{"formula": "ReSeBr₃", "sg": "C2/m", "xc": "r²SCAN+rVV10", "formation enthalpy [eV atom⁻¹]": -0.38}
{"formula": "Rb₂Pb₂S₃", "sg": "I2₁3", "xc": "r²SCAN+rVV10", "formation enthalpy [eV atom⁻¹]": -0.92}